First-principles data

## tr3-CaSi₂, -1.2% equibiaxial strain in (0001)
PET-OMat-S (machine-learned potential) results
lowest zone-center optical phonon frequency (negative if imaginary): 155.7 cm^-1